Simulation summary

Mg2Sc (space group I4/mmm) / r²SCAN / density: 2.25 g/cm³ / energy above competing phases: 6 meV/atom / cohesive energy: 2.51 eV/atom / states at Fermi level: 0.72 per eV per atom
Sn2Cs2O3 (space group P21) / r2SCAN+rVV10 / hole mass in the heaviest direction: 3.82 mₑ / holes' distance to the next band at their edge: 0.31 eV / electrons' least distance to the next band, among the states near their edge: 0.00 eV / holes' least distance to the next band, among the states near their edge: 0.27 eV